Crystal	Symmetry	Case	Functional	Remark	Surface energy [J/m²]
Hf2TaMoSi2	Pmc21	(110) surface, 9.7 Å film	HISS	doubtful: it includes the strain energy of another functional's geometry	3.2
Ag3MnF7	Cm, No. 8	(010) surface, 3.5 Å film	PET-OMat-S (machine-learned potential)	-	0.3
KAsF6	C2/m, No. 12	(010) surface, 3.8 Å film	r2SCAN meta-GGA	-	0.1
Ni2CuAl4	Amm2, No. 38	(010) surface, 6.9 Å film	r²SCAN+rVV10	doubtful: it includes the strain energy of another functional's geometry	2.2
LaPd4Ge2	P42/mnm, No. 136	(001) surface, 9.8 Å film	MS-B86bl	doubtful: it includes the strain energy of another functional's geometry	1.4
K2MgGeSe4	I-42m	(001) surface, 10.0 Å film	MACE-MPA-0 (machine-learned potential)	-	0.6
Hf3Zn2	P4/mmm	(101) surface, 12.7 Å film	HISS	doubtful: it includes the strain energy of another functional's geometry	2.1
MgZn3S3Se	P3m1, No. 156	(11-20) surface, 3.9 Å film	r2SCAN meta-GGA	-	0.4
Ta8Pt	I4/mmm, No. 139	(100) surface, 19.2 Å film	DFT (PBEsol)	-	3.4
double perovskite La2MnNiO6	P21/c, No. 14	(010) surface, 5.4 Å film	HSE06 hybrid DFT	-	1.2
Hf6CuTe2	P-62m, No. 189	(10-10) surface, 13.0 Å film	MACE-MPA-0 (machine-learned potential)	-	1.0
CoNi2Zn	I4/mmm, No. 139	(100) surface, 3.5 Å film	PBEsol+SOC	doubtful: it includes the strain energy of another functional's geometry	2.2
Co2Pd	P-62m, No. 189	(10-10) surface, 15.5 Å film	MEAM (force field)	-	2.1
Sc3Zn4Si2	P-62m, No. 189	(10-10) surface, 16.7 Å film	HSE06 hybrid DFT	doubtful: it includes the strain energy of another functional's geometry	1.6
MgZrCo	Cmcm, No. 63	(001) surface, 11.9 Å film	HSE06 hybrid DFT	doubtful: it includes the strain energy of another functional's geometry	1.7
SrYO	C2/m, No. 12	(110) surface, 7.8 Å film	HSE06 hybrid DFT	doubtful: it includes the strain energy of another functional's geometry	0.6